Simulation summary

Compound  Symmetry  Functional  Remark  Heat of formation [eV per atom]
trigonal TaWS3Te  P3m1  r2SCAN+D3(BJ)  -  -0.88
trigonal HfNb2C2N  P3m1  DFT-HSE06  doubtful: it includes the strain energy of another functional's geometry  -1.03